Compound & System & Functional & Remark & Result \\
\hline
a-InGaZnO (In:Ga:Zn = 1:3:6) & O atom (neighbours Zn at 1.88 Å (which has 4 O), Zn at 1.94 Å (3 O), In at 2.11 Å (5 O), Zn at 2.41 Å (5 O); 3.21 Å from the defect) at an O vacancy (charge 0; the missing O was bonded to 1 Ga and 3 Zn; nearest metals Zn at 1.5 Å, Zn at 1.6 Å, Zn at 1.9 Å, Ga at 2.6 Å and Zn at 3.1 Å), broadened by 1 eV, energy scale aligned to the experimental peak of ZnO & r2SCAN with half a core hole & not checked against measurements; a learned potential made the glass; includes a lasting rearrangement of the glass & O K-edge σ_abs at peak 1 of 3 0.79 Mb; X-ray absorption cross-section σ at the 2nd of 3 O K-edge peaks 1.16 Mb; photoabsorption cross-section σ at the 3rd of 3 O K-edge peaks 0.80 Mb \\
CH2NH2* → CH2NH* + H* on N/Ti-terminated TiN(100) & - & rev-vdW-DF2 & - & N-H separation at the saddle point for the dissociating bond 1.49 Å; modulus of the imaginary harmonic frequency of the transition structure on a rigid slab 401 cm^-1; q_Bader(ads) at the TS -0.52 e; E_ZPE(TS) − E_ZPE(IS) -0.17 eV \\